Computed values

GGA-PBEsol predicts that CeRu2Si2 (I4/mmm) (-0.5% biaxial strain in the (001) plane) has a wavenumber of the lowest-lying optical phonon at the Brillouin zone centre (negative if imaginary) of 118.3 cm⁻¹.